DFT results

According to DFT (r2SCAN), Na replacing Ga in 3R-copper gallium oxide (14.3% Na substitution) has a net spin moment of the cell of 2 μB and a largest spin moment on one atom of 0.261 μB.
According to DFT (r2SCAN), Li replacing Si (site 1 of 2) in orthorhombic iron disilicide (FeSi2) (Cmce, no. 64) (sublattice concentration 1/16) (remark: doubtful: the moment doesn't fit the electron count, so bands are partly filled on this k-mesh) has a net spin moment of the cell of 2.852 μB and a largest spin moment on one atom of 1.560 μB.
At the AM05 level, Ta replacing Ti in orthorhombic calcium titanate (Pnma, no. 62) (25% Ta substitution) (remark: doubtful) shows a net spin moment of the cell of 0.108 μB and a largest spin moment on one atom of 0.031 μB.
According to hybrid DFT (HSE06), Al replacing Ni in tetragonal NiTeO (P4/nmm, no. 129) (sublattice concentration 1/8) (remark: doubtful) has a net spin moment of the cell of 10.53 μB.
At the HLE17 level, monoclinic Be8PO7 (Cm, no. 8) (large pair separation) (remark: doubtful: the run may have ended in a false, metastable or unconverged electronic or spin state) shows a net spin moment of the cell of 2.001 μB and a largest spin moment on one atom of 0.394 μB.
According to r²SCAN+rVV10, Sn replacing Ti in triclinic MnTiVSe4 (P1, no. 1) (sublattice concentration 1/4) has a net spin moment of the cell of 0.000 μB and a largest spin moment on one atom of 4.436 μB.
At the TASK level, B replacing Ge in monoclinic strontium orthogermanate (Sr2GeO4) (P21/c, no. 14) (sublattice concentration 1/4) shows a net spin moment of the cell of 1 μB and a largest spin moment on one atom of 0.566 μB.
At the r²SCAN+D4 level, a neutral Au monovacancy in monoclinic MgAu2O4 (C2/c, no. 15) (cell size N_atoms = 28) shows a net spin moment of the cell of 3 μB and a largest spin moment on one atom of 0.713 μB.
At the DFT-PBEsol level, Y substituting for Sr in SrGd2O4 (Fd-3m) (1 in 4) (remark: doubtful) shows a net spin moment of the cell of 55.45 μB and a largest spin moment on one atom of 6.787 μB.
According to DFT (r2SCAN), Te replacing Se (3-fold site) in hexagonal Na2TaVSe4 (P-6m2, no. 187) (sublattice concentration 1/16) (remark: doubtful: the moment doesn't fit the electron count, so bands are partly filled on this k-mesh) has a net spin moment of the cell of 2.473 μB and a largest spin moment on one atom of 2.110 μB.
According to AK13, Mg replacing Ti in tetragonal perovskite barium titanate (12.5% Mg substitution) has a net spin moment of the cell of 2.001 μB and a largest spin moment on one atom of 0.230 μB.
According to r²SCAN+D3(BJ), Hf replacing Al in zinc-blende aluminum nitride (6.25% Hf substitution) (remark: doubtful) has a net spin moment of the cell of 0.219 μB and a largest spin moment on one atom of 0.013 μB.
At the rVV10 level, As replacing Se (site 2 of 5) in trigonal In7GaTe3Se5 (P3m1, no. 156) (sublattice concentration 1/15) (remark: doubtful) shows a net spin moment of the cell of 0.332 μB and a largest spin moment on one atom of 0.049 μB.
According to r²SCAN+rVV10, a neutral Fe-on-Ta antisite in trigonal K3Ta2FeO9 (P-3m1, no. 164) (cell size N_atoms = 30) has a net spin moment of the cell of 13 μB and a largest spin moment on one atom of 3.799 μB.
At the DFT-PBEsol level, Ru replacing Al (4-fold site) in brownmillerite-type dicalcium aluminate (sublattice concentration 1/8) shows a net spin moment of the cell of 3 μB and a largest spin moment on one atom of 1.593 μB.
According to r²SCAN+rVV10, I substituting for Se in W3Se2Te4 (P-6m2) (1 in 8) (remark: doubtful) has a net spin moment of the cell of 0.125 μB and a largest spin moment on one atom of 0.039 μB.